r²SCAN+rVV10 gives the (110) surface of Zr2N (I41/amd, tetragonal) (film thickness 7.9 Å) a density of electronic states g(E) within roughly 0.2 eV on either side of the Fermi level of 0.731 states/eV per atom.
BLYP gives Ga on the Sn site in a sheet of tin selenide (1-in-18 replacement) (remark: doubtful) a net spin magnetization integrated over the cell of 0.486 μB and a maximum local spin moment of 0.106 μB.
N12 predicts that the (101) surface of SrNi2Ga2 (I4/mmm, tetragonal) (film thickness 11.5 Å) (remark: doubtful: it includes the strain energy of another functional's geometry) has a surface energy γ of 1.02 J/m².
HSE06+D3 predicts that a 2D slab of LiZnCl3 (C2/m, monoclinic) (1-layer) has an electron affinity χ of 2.63 eV.
GGA-PBEsol gives the (100) surface of Ta3WMo2 (Cmmm, orthorhombic) (film thickness 11.5 Å) a WF of 4.78 eV.
r²SCAN gives Cd on the Sc site in Rb2ScAgF6 (R-3, rhombohedral) (1-in-4 replacement) a lattice parameter a of 6.239 Å, a unit cell dimension c of 15.14 Å, a mean dopant–neighbour distance over the 6 closest atoms of 2.197 Å and a volume change per atom of -0.242 %.
r²SCAN+rVV10 gives the (010) surface of FePdSb4 (P21/c) (12.7 Å film) a density of electronic states g(E) within roughly 0.2 eV on either side of the Fermi level of 0.375 states/eV per atom.
HSE06 gives the (010) surface of Ga5P2AsSb2 (Imm2) (8.1 Å film) a surface energy γ of 0.60 J/m².
r²SCAN gives In on the Ge site (site 2 of 2) in HfGe3O8 (C2/m, monoclinic) (1-in-9 replacement) a lattice parameter a of 9.146 Å, a b-axis length of 5.999 Å, a unit cell dimension c of 4.572 Å, a mean dopant–neighbour distance over the 6 closest atoms of 2.117 Å and a volume change per atom of 3.534 %.
r²SCAN gives Ni on the Co site (next to 5 Hf and 2 Zr) in ordered Hf1.5Zr0.5Co (Pmc21, orthorhombic) (1-in-8 replacement) a lattice parameter a of 4.398 Å, a b-axis length of 7.795 Å, a unit cell dimension c of 6.339 Å, a mean dopant–neighbour distance over the 7 closest atoms of 2.691 Å and a volume change per atom of 0.176 %.
HLE17 predicts that a (100)-cut slab of NiAl2 (t_film ≈ 8 Å, surface ∥ parent {100}_tet) has a WF of 5.10 eV.
PET-OMAD-S (machine-learned potential) predicts that Mo2RuTe4 (P-1, triclinic) has a bulk elastic modulus of 42 GPa.
r²SCAN predicts that the (010) surface of ordered Ta0.6Nb0.4C (Immm, orthorhombic) (film thickness 4.4 Å) has a computed Eg of 0.00 eV.
r²SCAN gives the (100) surface of CoNi2Zn (I4/mmm, tetragonal) (film thickness 5.3 Å) a mean NN distance of 2.455 Å, a separation of the film's two opposite outermost atomic planes of 3.878 Å and a minimum distance between any two atoms of 2.422 Å.
r²SCAN gives a neutral Cu monovacancy (site 2 of 2) in CaPd6Cu6 (C2/m, monoclinic) (26-site supercell) a density of electronic states g(E) within roughly 0.4 eV on either side of the Fermi level of 0.410 states/eV per atom.
r²SCAN gives a neutral Ge-on-Si antisite in SrZn2GeSi (I4mm) (25-atom cell) a mean radial displacement of the defect's first coordination shell (positive outward) of 0.054 Å and a largest host-atom relaxation distance of 0.058 Å.
OFR2 predicts that WRu2Al (P4/mmm, tetragonal) has a computed Eg of 0.00 eV.
HSE06 predicts that Ba2Au5Ag5 (Pmmm, orthorhombic) has a formation energy from the elements of -0.35 eV/atom.
SOGGA predicts that the (010) surface of Co5NiGa6 (Cmmm) (18.1 Å film) (remark: doubtful: it includes the strain energy of another functional's geometry) has a surface energy γ of 1.76 J/m².
SevenNet-0 (machine-learned potential) predicts that Hf on the Ga site (4-fold site) in Ca2Ga2O5 (Ima2, orthorhombic) (1-in-8 replacement) has a substitutional energy of -2.64 eV.
r²SCAN gives In substituting for Hg in Na2HgSnSe4 (I-4) (1 in 4) a substitutional energy of -0.27 eV.
HISS gives the (010) surface of Pd3NiZn2 (Cmmm) (19.0 Å film) (remark: doubtful) a WF of 4.47 eV.
SOGGA predicts that MgRhZn (I4mm) has a density of electronic states g(E) within roughly 0.4 eV on either side of the Fermi level of 0.290 states/eV per atom.
HISS+SOC gives the (110) surface of Ge3C2 (Imm2, orthorhombic) (film thickness 11.4 Å) a computed Eg of 0.69 eV.